ordered Co2Hf0.5Zr0.5Si2 (space group C2/m, #12)
functional: r2SCAN
density of states N(E) averaged over approximately E_F ± 0.2 eV: 0.434 states/eV per atom

Cd3SSe2 (space group Cm, #8), neutral Cd vacancy (V_{Cd}) (site 6 of 6), supercell of 36 atoms
functional: r2SCAN
remark: doubtful: the moment doesn't fit the electron count, so bands are partly filled on this k-mesh
net spin magnetisation per cell: 1.244 Bohr magnetons
maximum site-projected spin moment: 0.264 Bohr magnetons

shandite Pb2Ni3S2, As-on-Pb substitution (As_{Pb}) (8-fold site), site fraction 1/8
functional: PBEsol
substitution energy: 0.5 eV

AuCu3Sn4 intermetallic (space group C2/m, #12), (0 1 0) face, slab thickness = 10.5 Å
functional: PBEsol
density of states N(E) averaged over approximately E_F ± 0.2 eV: 0.352 states/eV per atom